First-principles data

According to r²SCAN, VMnPd4 (space group Pmmm, no. 47) has an elastic shear modulus of 63.5 GPa, a Young's modulus (Y) of 169 GPa, a Poisson's ratio of 0.33, a density ρ of 10 g/cc, a bulk modulus of elasticity of 162 GPa and a universal anisotropy index A^U of 1.2.

At the r²SCAN level, CrSiSe2F (space group P4/mmm, no. 123) shows an elastic shear modulus of 43.6 GPa, a Young's modulus (Y) of 110 GPa, a Poisson's ratio of 0.26, a density ρ of 4.85 g/cc, a bulk modulus of elasticity of 77.0 GPa and a universal anisotropy index A^U of 2.0.